Task: estimate the DFT-PBE result for triclinic ordered K$_{2}$Zn$_{1.5}$Cd$_{0.5}$O$_{3}$ (space group P1) (remark: doubtful: it includes the strain energy of another functional's geometry).
Answer: energy of mixing from K2Cd2O3 and K2Zn2O3 in the P21/c structure 2.902 meV/atom